compound, space group, system, method, remark, result
CsF2, I4/mmm, "neutral interstitial oxygen atom (O(i)), 30-atom cell", DFT (r2SCAN), -, computed widest gap near the Fermi level 1.553 eV; computed gap between filled and empty levels 1.553 eV
BaRhBiO6 (11-20), P312, 8.1 Å film, DFT (r2SCAN), -, largest spin moment on one atom 0.434 μB
ordered In0.25Ga0.75N, Pmm2, "carbon replacing nitrogen (C(N)) (next to 2 Ga and 2 In), 1 in 16", DFT-PBEsol, -, substitution energy 3.31 eV
SiBiTe3, P-31m, -, DFT (LDA), -, elastic constant C33 30.07 GPa; elastic constant C44 13.54 GPa; Poisson's ratio (Hill average) 0.272
NbW2S5Te, Cm, -, DFT (r2SCAN), -, density of states within about 0.4 eV of the Fermi level 0.359 states/eV per atom
Ag7Al3, Pm, "cadmium replacing silver (Cd(Ag)) (site 3 of 7), 1 in 28", mBEEF, doubtful: it includes the strain energy of another functional's geometry, substitution energy 0.00 eV
Hf2Ni2Sn (100), P42/mnm, 14.0 Å film, hybrid DFT (HSE06), doubtful: it includes the strain energy of another functional's geometry, surface energy 2.05 J/m2
Ir3PtGe4, Pm, "ruthenium replacing iridium (Ru(Ir)) (site 1 of 3), 1 in 12", MACE-MPA-0 (machine-learned potential), -, substitution energy 0.18 eV